Formula & Space group & Case & Method & Remark & Result \\
\hline
C5H6(ad) → C5H5(ad) + H(ad) on RuAl(100) (Al-terminated) & - & - & harmonic transition-state theory on optB88-vdW//rev-vdW-DF2 & the same calculation in rev-vdW-DF2 missed its lab check on barriers & log10 of the forward rate constant in s⁻¹ (200 °C) 6.4; log10 of the forward rate constant in s⁻¹ (300 °C) 7.7; log10 of the forward rate constant in s⁻¹ (400 °C) 8.6; log10 of the backward rate constant in s⁻¹ (300 °C, per site at unit coverages) 5.2; log10 of the reaction probability per collision from the gas (300 °C) 0.0 \\
gaseous ReF4⁻ & - & triplet, anion of: rhenium tetrafluoride & ωB97X-D3(BJ) & a ground state's spin is unsure & zero-point energy 0.216 eV; lowest harmonic wavenumber 176 cm-1; highest harmonic wavenumber 656 cm-1 \\
gaseous GeH3(SiH3) & - & name: (silyl)germane & r²SCAN-D4//ωB97X-D3(BJ) & not checked against measurements; the ion is at best metastable & adiabatic electron affinity -0.23 eV; anion vertical detachment energy 1.02 eV \\
dissociation of adsorbed CH$_{3}$NH$_{2}$ into adsorbed CH$_{2}$NH$_{2}$ and H on Si/Ti-terminated C54 TiSi$_{2}$(131) (a < b < c setting) & - & - & optB88-vdW//rev-vdW-DF2 & the same calculation in rev-vdW-DF2 missed its lab check & activation barrier from the adsorbed reactant 1.02 eV; energy of the transition state relative to the gas-phase reactant -0.64 eV \\
O vacancy near the interface of a HfO$_{2}$ and SiO$_{2}$ bilayer on Si(001), HfO$_{2}$ outermost & - & interface no. 4, lower (001) face of Si/amorphous SiO$_{2}$, 2.6 Å from the interface into the SiO$_{2}$, site coordinated by 2 Si & HISS & one site in one model; shallow levels aren't counted; includes a wider rearrangement of the stack & stable charge across the gap of Si 0.00 e \\
ZrO$_{2}$ (polar orthorhombic, No. 29) doped with Zn and Mo on 3.12% and 3.12% of the cation sites respectively & - & zero external stress, random alloy modelled by one Zr$_{30}$ZnMoO$_{64}$ SQS & DFT (LDA) & not checked against measurements & mean optical permittivity 5.66 \\
V_O near the a-HfO$_{2}$/a-In$_{2}$O$_{3}$ interface & - & 1.6 Å from interface 2 on the amorphous In$_{2}$O$_{3}$ side, bonded to 4 In atoms, E$_{F}$ at the valence-band top of amorphous In$_{2}$O$_{3}$, relative to molecular O$_{2}$ & DFT-HSE06 & one site in one model; a nearby site is lower; a lower state of another sort isn't counted; not converged with the cell's size; a lower structure may be missing; not checked against measurements & formation energy (charge +2) -2.39 eV \\
Ir(CH2CHCH2) adsorbed on Si-terminated IrSi(011) (axes b < a < c) & - & - & RPBE//rev-vdW-DF2 & the same calculation in rev-vdW-DF2 missed its lab check & formation energy (against Ir(s), CH4(g) and H2(g)) 3.10 eV \\
W (110), bare & - & reaction HfCp(NMe2)3 → C11H22HfN3* + H* (by C-H scission; HfCp(NMe2)3 = (cyclopentadienyl)tris(dimethylamido)hafnium) at a full inhibitor layer of methanethiol (bound by MeSH → CH3S* + ½ H2; 8.1 per nm²), less one molecule per cell,, 1.48 nm² supercell, gas pressure 10 Pa & transition-state theory on rev-vdW-DF2//r²SCAN+rVV10 & not checked against measurements; a product has no bond to the surface, and might desorb; an unconfirmed saddle; assumes that the H is carried off; its electronic state is in doubt; the reference layer relaxed to a lower form; with estimated vibrations & log10 of the net rate per site in s⁻¹, ignoring competing reactions (150 °C) -27.2; log10 of the net rate per site in s⁻¹, ignoring competing reactions (250 °C) -23.3; log10 of the net rate per site in s⁻¹, ignoring competing reactions (350 °C) -20.7 \\
amorphous InGaZnO$_{4}$ generated with a cooling rate of 270 K/ps & - & O atom (bonded to 1 In, 2 Ga and 1 Zn; 3.81 Å from the defect) at an O vacancy (charge +2; the missing O was bonded to 1 In and 2 Ga; nearest metals Ga at 2.1 Å, In at 2.2 Å, Ga at 2.4 Å, Zn at 3.0 Å and Ga at 3.0 Å) & LAK on r²SCAN geometries & such values missed their lab check; a learned potential made the glass; includes a lasting rearrangement of the glass & quadrupole coupling C_Q of ¹⁷O -1.82 MHz \\
amorphous In-Ga-Zn oxide (In:Ga:Zn = 3:1:2) & - & Zn atom (bonded to 4 O; 3.15 Å from the defect) at interstitial H (charge -1; as a hydroxyl; nearest metals Zn at 2.4 Å, Zn at 2.4 Å, Zn at 2.6 Å, In at 2.6 Å and In at 2.7 Å) & DFT-r2SCAN & not checked against measurements; a learned potential made the glass; it may ionize in a larger cell; metals trap two of the electrons, and in HSE06 such forms are almost never as stable as charge +1; without the cell's charged background, about 0.2 eV higher per unit of positive charge; with the core hole its sign may differ & initial-state Zn 1s binding-energy shift (relative to its element's mean in the defect-free film) -0.43 eV; initial-state Zn 1s binding-energy shift (relative to the same atom without the defect) 0.02 eV \\
a-SiO$_{2}$ of ordinary density, built by bond switching, containing one interstitial Ga atom & - & charge state +1, averaged over cells & DFT-r2SCAN & the glass is a bond-switching model & Bader charge of Ga (at the transition state of migration) 0.88 e; net spin moment (at the transition state of migration) 0 μB; distance from Ga to its nearest atom (at the transition state of migration) 2.40 Å; strain energy of the glass (at the transition state of migration) 0.41 eV \\
the gas-phase dissociation PCl2(OEt)⁺ → PCl(OEt)⁺ + Cl & - & - & ωB97M-V//ωB97X-D3(BJ) & not checked against measurements & dissociation energy at 0 K 1.65 eV \\
Ca-Zr co-doped wurtzite AlN with 8.33% Ca and 8.33% Zr on the cation sites & - & (0001) film, +3% epitaxial strain, one Al$_{40}$Ca$_{4}$Zr$_{4}$N$_{48}$ SQS supercell & r²SCAN+rVV10 & this method missed its lab check & optical permittivity perpendicular to c 4.75; optical permittivity along c 4.96 \\
zincblende aluminum monophosphide & - & phosphorus monovacancy (V_P), N$_{defect}$ = 1e20 cm^-3, charge state +1, free-carrier scattering omitted & PBEsol (partly with r²SCAN force constants) + T-matrix and Boltzmann transport & the same calculation in r2SCAN missed its lab check on dopants that give free carriers; the defect's scattering is probably a little low; a lower structure may have been missed; this charge state may not be the stable one; rough, as an atom is too loosely held to be harmonic & lattice thermal conductivity at 300 K (free paths limited by boundaries to 20 nm) 8.62 W/(m K); lattice thermal conductivity at 300 K (free paths limited by boundaries to 100 nm) 14.4 W/(m K); lattice thermal conductivity at 300 K (free paths limited by boundaries to 1000 nm) 19.8 W/(m K) \\
reaction CH* → C* + H* on Al/Sc-terminated Al3Sc(111) precovered with 14.6 N per nm² & - & lateral cell area: 1.16 nm² & harmonic transition-state theory on RPBE//rev-vdW-DF2 & the surface itself rearranges; the layer rearranges into a lower form than its reference; the layer has a lower arrangement that the search missed; the barrier may be too high, as the path starts above the reactants' lowest state; counts from the reactant's rearranged layer; may include a further rebuilding of the surface & log10 of the forward rate constant in s⁻¹ (200 °C) -8.2; log10 of the forward rate constant in s⁻¹ (300 °C) -4.4; log10 of the forward rate constant in s⁻¹ (400 °C) -1.8 \\
clean ($\bar{1}$11) face of HfO$_{2}$ in the monoclinic phase & - & Cl atom (in Cl3Hf; bonded to Hf) of the adsorbed product of the step HfCl4 → HfCl3* + Cl*, 0.76 nm⁻² coverage & r²SCAN ΔSCF on r²SCAN+rVV10 geometries & not checked against measurements; the product may have lower forms & core-level Cl 2p3/2 binding-energy shift (relative to Cl bonded to Hf in gaseous HfCl4) -1.77 eV; initial-state part of the Cl 2p3/2 shift (relative to Cl bonded to Hf in gaseous HfCl4) -0.76 eV; final-state (screening) part of the Cl 2p3/2 shift (relative to Cl bonded to Hf in gaseous HfCl4) -1.01 eV \\
V_O–F complex near the a-SiO$_{2}$/a-InGaZnO$_{4}$ interface, model 2 & - & d$_{int}$ = 1.2 Å (in a-InGaZnO$_{4}$, from interface #1) & DFT-r2SCAN & one site in one model; not checked against measurements & binding energy (positive if bound) relative to a free F atom (charge +1 before and after) 6.12 eV \\
gas-phase reaction Ga(mmp) → Ga + mmp & - & mmp: 1-methoxy-2-methyl-2-propoxo & a collision-limit estimate on PBE0-D3(BJ) & not checked against measurements & log10 of an upper bound on the high-pressure rate constant in s⁻¹ (200 °C) -27.8; log10 of an upper bound on the high-pressure rate constant in s⁻¹ (300 °C) -20.0; log10 of an upper bound on the high-pressure rate constant in s⁻¹ (400 °C) -14.5 \\
C & Fd-3m & B on C's site at the 90° Shockley partial, Burgers vector 1/6⟨112⟩, line along ⟨110⟩, glide plane (111), core structure: glide set, with the double-period reconstruction, one defect per 10.1 Å of line & DFT-r2SCAN & - & distance from B to its nearest atom (at the core, charge -1) 1.59 Å; Löwdin charge of B (at the core, charge -1) -0.02 e; distance of its best site from the core's centre (charge -1) 2.5 Å; excess Voronoi volume of its best site in the clean core (charge -1) 11.8 % \\
gaseous W(SiMe3)F5 & - & name: pentafluoro(trimethylsilyl)tungsten & ωB97X-D3(BJ) & - & W-Si distance 2.577 Å; shortest W-F distance (center to ligand) 1.851 Å; longest W-F distance (center to ligand) 1.879 Å; smallest F-W-F angle 81 degrees; largest F-W-F angle 161 degrees; smallest F-W-Si angle 75 degrees \\
Mo(110)/monoclinic HfO$_{2}$(010)/Mo(110) with an excess of 5.6 O atoms nm⁻² & - & model's only Hf atom bonded to six O and one Mo in the monoclinic HfO2(010) in a stack & PBEsol on r²SCAN geometries & atoms' shifts narrowly missed their lab check; one small model of the interface; the shift's zero is unsure by a few tenths of an eV; the frozen core made Hf's shifts 21% too large in test molecules & initial-state Hf 4f binding-energy shift (relative to the mean line 3 to 5.5 Å from the metal in the monoclinic HfO2(010)) 0.02 eV \\
Si$_{3}$N$_{4}$/Al$_{0.25}$Ga$_{0.75}$N structure with polar interfaces & - & N atom (bonded to 2 Si at 1.70 to 1.72 Å and 1 Al at 1.85 Å; 1.0 Å into the amorphous Si3N4 from the interface at the metal face (0001) of Al0.25Ga0.75N) in a stack & HSE06 ΔSCF & atoms' shifts narrowly missed their lab check; one small model of the interface; includes this model's interface dipole & core-level N 1s binding-energy shift (relative to the mean line inside the Al0.25Ga0.75N) -0.14 eV \\
gaseous CoF(CO)3 & - & name: tricarbonylfluorocobalt & ωB97M-V//ωB97X-D3(BJ) & - & Co 3d share of the extra electron's orbital in the relaxed anion 67 %; C 2p share of the extra electron's orbital in the relaxed anion 14 %; O 2p share of the extra electron's orbital in the relaxed anion 7 %; F 2p share of the extra electron's orbital in the relaxed anion 5 %; C 2s share of the extra electron's orbital in the relaxed anion 5 %; root-mean-square radius of the extra electron's orbital in the relaxed anion 1.4 Å \\